First-principles data

Q: What does r²SCAN+rVV10 give for CdNa2S4Sn (space group I-4)?
A: The occupied S 3p band center relative to the valence band maximum is -1.52 eV.

Task: estimate the r²SCAN result for Pd5Sn (space group C2/m).
Answer: unscreened plasma frequency 4.83 eV, rms band velocity at the Fermi level 5.18 ×10⁵ m/s, ρ·λ 12.1 ×10⁻¹⁶ Ω m², min. plasma freq. 4.62 eV, ħω_p (max) 5.15 eV and ρ × λ (best axis) 10.7 ×10⁻¹⁶ Ω m²

Task: estimate the r²SCAN shifted to the HSE06 gap result for La2O6RhSr (space group P21/c).
Answer: refractive index at 589 nm at 19° to the c axis 2.35, RI at 589 nm (vibration direction 53° from a) 2.11 and refractive index n_b at 589 nm 2.66

Q: What does r²SCAN+rVV10 give for TlSr2AcS4 (space group P2/m)?
A: The effective electron mass m*_e (∥ [101]) is 0.37 m_0, the b-axis electron effective mass is 0.37 m_0 and the effective electron mass m*_e (∥ [10−1]) is 4.5 m_0.

Task: estimate the r²SCAN shifted to the HSE06 gap result for CdC7H2O6·3H2O (space group P1).
Answer: refractive index at 589 nm at 49° to the c axis 1.49, n(589 nm) at 31° from the b axis 1.77 and refractive index at 589 nm at 43° to the c axis 1.94

Q: What does r²SCAN give for Ag2AlMg3Y3 (space group P-62m)?
A: The unscreened plasma energy of the conduction electrons is 3.82 eV, the minimum unscreened ħω_p over polarizations is 3.08 eV, the energy of the lowest-lying plasmon is 11.84 eV, the plasmonic quality factor −ε_1/ε_2 at 633 nm is 0.54, the solar energy absorption of an opaque layer is 35 % and the daylight transmittance of a 10 nm film is 28 %.

Task: estimate the r²SCAN result for CuF6PdSr (space group P312).
Answer: electron effective mass for density of states calculations 15 m_0, CB effective density of states at 300 K 1.4e+21 cm⁻³, energy separation to the next conduction band of the same spin 0.57 eV, m*_DOS,h 27 m_0, effective density of states at the valence band edge at 300 K 3.6e+21 cm⁻³ and splitting between the top valence band and the next same-spin band 0.50 eV

Q: What does r²SCAN give for FeGe3Sr (space group I4mm)?
A: The magnetic moment is 0.0 μB per atom.